Crystal; Space group; System; Functional; Remark; Result
the gas-phase dissociative electron attachment e⁻ + Sn(OtBu) → Sn⁻ + OtBu; -; -; r2SCAN-D4//ωB97X-D3(BJ); not checked against measurements; 0 K thermochemical threshold energy 1.81 eV
amorphous SiO₂ surface at a coverage of 4.1 OH per nm²; -; "O atom (in a molecule with no bond to the surface; bonded to C; accepting 2 H bonds from O) of intact adsorbed acetylacetone (enol), 0.69 nm⁻² coverage"; r2SCAN+rVV10; "one small patch, and a learned potential made the glass; the surface is metastable, as it has a lower form"; "O-C bond distance 1.27 Å; shortest accepted hydrogen-bond distance r(H···A) with O as donor 1.45 Å; vertical distance above the highest heavy atom of the adsorbate-free surface -0.3 Å"
gas-phase ion-pair formation e⁻ + ZrCpF2 → ZrCpF⁺ + F⁻ + e⁻; -; -; ωB97M-V//ωB97X-D3(BJ); not checked against measurements; 0 K thermochemical threshold energy 9.35 eV
the gas-phase dissociation TeHCl → TeH + Cl; -; -; r2SCAN-D4//ωB97X-D3(BJ); not checked against measurements; bond dissociation energy at 0 K 2.49 eV
bare Ir(111); -; "I atom (bonded to Si, and to Ir of the surface; one of 2 alike) of intact adsorbed SiH2I2, coverage 0.98 per nm²"; PBEsol ΔSCF on r2SCAN+rVV10 geometries; "its lab check passed, but had no case like this; at best metastable, as a reacted form is lower"; BE(I 3d5/2) relative to the Fermi edge with single-line experimental calibration 620.44 eV
Si2N2O on Si(001); -; Si dangling bond (backed by three Si, a centre of the Pb family) near the interface, 0.8 Å into the Si from interface 1, total charge +1, reaction: Si-H → bare Si + H in a nearby bond; r²SCAN; "one path at one site in one model; only H's modes are counted; the same calculation in HSE06 missed its lab check"; "zero-point energy correction to the forward activation energy, with hydrogen -0.065 eV; ΔZPE of the forward barrier for D -0.046 eV; ZPVE correction to the reverse reaction barrier with H -0.056 eV; zero-point shift of the backward barrier, ²H -0.040 eV; ZPE correction to ΔE_rxn with ordinary hydrogen (protium) -0.009 eV; reaction ZPE change, products minus reactants, with D -0.006 eV"
(211) twin grain boundary in C11b MoSi₂; -; -; r²SCAN; -; site-to-nucleus distance of the largest interstitial site 2.23 Å
Rh(111) with 1.0 Cl per nm² on its terrace; -; etch step *RhCl + *Cl → RhCl2(g) (the Rh is an adatom, and takes Cl from the terrace), 0.99 nm² cell; rev-vdW-DF2//r2SCAN+rVV10; "not checked against measurements; its electronic state is in doubt; r2SCAN+rVV10's magnetism here may be an artefact; the open-shell product is less sure"; "reaction energy to the separated products 4.19 eV; desorption energy of the product molecule 4.36 eV"
monoclinic HfO2; P21/c; H on O's site, threefold O site, charge -1, H relaxed off the site; r²SCAN; -; "H self-force constant along the softest principal axis 1.8 eV/Å²; on-site force constant of H along the intermediate principal axis 4.4 eV/Å²; largest eigenvalue of the on-site force-constant matrix of H 7.3 eV/Å²"
Ta substituting for Ga at the 180° domain wall on (213̄0) in wurtzite GaN; -; IDB* wall with one kink per 2.5 unit cells, moving by kink propagation, q = +2, wall area per defect 87 Å²; HSE06 on r2SCAN+rVV10 geometries; "not checked against measurements; uncorrected for its images' field, which can attract the wall"; "activation energy for the domain wall to step through the defect (easier direction) 0.697 eV; E_b (wall step through the defect, harder direction) 0.700 eV; E_a for domain-wall motion past the defect (overall, easy direction) 1.334 eV; ΔE_barrier for the DW to pass the defect, overall, harder direction 1.334 eV"
free-standing α-Al₂O₃ in the corundum structure (R3̄c, (112̄0) slab, thickness = 5 cation layers); -; Miller indices referred to a 4.8 × 4.8 × 13.0 Å cell, clean surface; r2SCAN+rVV10; "not checked against measurements; the k-mesh can miss a band edge"; "average ionization potential of the two surfaces 7.27 eV; electron affinity χ (two-surface average) 3.26 eV; calculated energy band gap (counting any surface states) 4.0 eV"
gallium(III) oxide; C2/m, #12; β-Ga2O3 structure, b < c < a, β = 104°, uniaxial compression along [010], all other stress components relaxed; r²SCAN; -; "relative volume change at 0.8% compressive strain -0.3 %; relative volume change at 2% compressive strain -0.9 %; relative volume change at 4% compressive strain -1.9 %; relative volume change at 6% compressive strain -2.9 %; relative volume change at 8% compressive strain -3.8 %; relative volume change at 10% compressive strain -4.9 %"
a-In–Ga–Zn–O with cation ratio In:Ga:Zn = 4:1:1; -; O atom (bonded to 4 In at 2.10 to 2.24 Å), defect-free, melt-quenched sample 2; HSE06 on r2SCAN geometries; "such values missed their lab check; a learned potential made the glass"; C_Q(¹⁷O) -2.04 MHz
Si(OEt)4 adsorbed on hydroxylated wurtzite ZnO(10-10), with 3.0 terminal OH, 3.0 bridging OH and 3.0 H2O per nm²; -; molecular adsorption, coverage 0.75 nm⁻²; r2SCAN+rVV10; not checked against measurements; adsorption energy, defined as E(adsorbate/surface) − E(surface) − E(free adsorbate) -1.02 eV
a shorted capacitor of wurtzite GaN (0001) between Re(0001) electrodes; -; 8 cation planes thick, hcp Re strained to fit the film, abrupt single-domain model; r2SCAN+rVV10; "this method missed its lab check; includes any change in the interface's bonding"; "switching-induced shift of the electron injection barrier (P away from minus toward the electrode) -0.91 eV; change in electron Schottky barrier height on polarization reversal, scaled to a thick film (P away from minus toward the electrode) -0.88 eV; λ_eff -0.029 Å"
acid hydrolysis of the In–As bond in the InAs cluster model InCl₂(H₂O)-AsH₂ by aqueous H₃O⁺; -; 3 additional explicit water molecules, 1 M etchant, hydrolysis; B3LYP-D4/C-PCM; "this method missed its lab check; the metal has fewer neighbors than in many solids, so may react far more easily than its film; the metal may hold too few waters; ωB97M-V's barriers on metals are below measured ones"; Gibbs free energy increase at 25 °C between the two points that define the ωB97M-V barrier 67.4 kJ/mol